DFT results

* Ba2CaPd4Bi3 (space group P-4m2): r2SCAN+rVV10 wavelength (dip in reflectance) 530 nm, reflectance (dip in reflectance) 36 %